formula	symmetry	method	result
orthorhombic GdKO8Te2	Cmcm	DFT-r2SCAN	sizes of spin moments (with spin-orbit coupling, Gd) 6.83 μB; net spin moment (with spin-orbit coupling) 6.97 μB per formula unit
tetragonal Al4Gd2Ge2Ir	I4/mmm	DFT-r2SCAN	sizes of spin moments (with spin-orbit coupling, Gd) 7.10 μB
monoclinic MnNa2PuSe4	P2/m	DFT-r2SCAN	sizes of spin moments (with spin-orbit coupling, Mn) 4.43 μB; sizes of spin moments (with spin-orbit coupling, Pu) 4.11 μB; net spin moment (with spin-orbit coupling) 8.86 μB per formula unit
rhombohedral Br6EuSn2	R-3m	r2SCAN+rVV10	sizes of spin moments (with spin-orbit coupling, Eu) 6.84 μB; net spin moment (with spin-orbit coupling) 6.95 μB per formula unit